Simulation summary

Formula; Space group; Case; Theory; Remark; Result; experiment
Ba2Pd; P-3m1, No. 164; -; r2SCAN meta-GGA; -; volume per atom 46.7 Å^3/atom; -
MoO3; P31c; -; r2SCAN+rVV10; -; net spin moment 0.00 μ_B/atom; -
LuTeCl; Pmmn, No. 59; -; HSE06 hybrid DFT; -; computed E_gap 1.84 eV; -
Li2CaTl; Fm-3m, No. 225; -; r2SCAN meta-GGA; -; "solar absorptance of a flat surface 52 %; −ε1/ε2 at 350 nm 0.06; optical reflectivity at a wavelength of 350 nm 45 %; visible light transmittance of a film 10 nm thick 30 %; polarised reflectance contrast ΔR at 350 nm 0 points; plasma frequency anisotropy ωp,mid/ωp,max along the principal axes 1"; -
K3TlAl4Te8; Cc, No. 9; -; HSE06 hybrid DFT; -; computed E_gap 2.59 eV; -
Li4Ba3Bi4; Immm; -; linear response in PBEsol; -; electron-phonon coupling constant 0.20; -
In5Se5Br3; P3m1; -; r2SCAN+rVV10; -; electron effective mass m* 0.21 m_0; -
Li2HgCd; F-43m; -; anisotropic Eliashberg theory in PBEsol; -; superconducting critical temperature Tc (anisotropic Migdal–Eliashberg) 0.7 K; -
Ti3Fe4Os2Si3; I-4m2; temperature: 300; Boltzmann equation in PET-OMat, on a structure that the potential relaxed and DFT didn't; -; "κC/(κP + κC) at 300 K (phonon BTE, ML potential) 2 %; four-phonon scattering fraction for heat-carrying phonons at 300 K (BTE, MLIP) 3 %; phonon mean-free-path at a normalised accumulated thermal conductivity of 0.5 at 300 K (Peierls–Boltzmann equation, ML interatomic potential) 36.2 nm"; -
BaAlSiF; P3m1, No. 156; -; r2SCAN+rVV10; -; volume per atom 22.4 Å^3/atom; -
cotunnite-type plumbous fluoride; -; -; r2SCAN, of the electrons alone, at long wavelengths; -; "index of refraction (n) 1.854; double refraction 0.035"; refractive index 1.847 (at 589 nm, 9-coordinate polymorph)
NaSrBrCl2; P63mc; -; r2SCAN meta-GGA; without LO-TO splitting; top zone-centre optical mode 247 cm⁻¹; -
TiNbCN; R3m, No. 160; -; isotropic Eliashberg theory in PBEsol; -; isotropic Eliashberg Tc 5.5 K; -
Ba4Sc3Al3O12Te; P-43n, No. 218; -; a learned potential, on a structure that the potential relaxed and DFT didn't; -; "MLIP-relaxed volume (no DFT relaxation) 21.49 Å^3/atom; MLIP formation energy (MLIP-relaxed structure, no DFT relaxation) -3.353 eV per atom; MLIP energy above competing phases (MLIP-relaxed structure, no DFT relaxation) 116 meV per atom"; -
NaNbS2; P63/mmc; temperature: 300; r2SCAN meta-GGA; -; "lattice contribution to the thermal conductivity at 300 K, maximized over direction (Boltzmann equation, r2SCAN functional) 14.79 W/mK; lowest directional κL at 300 K (r2SCAN) 4.80 W/mK; ratio of the largest to the smallest principal lattice thermal conductivity at 300 K calculated with r2SCAN 3.1; mean κ_lat at 300 K with no phonon–isotope scattering (r2SCAN phonon BTE) 11.51 W/mK; mean relative phonon linewidth at 300 K (r2SCAN) 1.0 %; wave-like tunneling fraction of the lattice thermal conductivity at 300 K from the Boltzmann transport equation with r2SCAN 2 %"; -
lithium nitride hydride (Li4NH); P3m1, No. 156; -; HSE06 hybrid DFT; -; computed smallest valence-to-conduction band separation at the same k-point 1.29 eV; -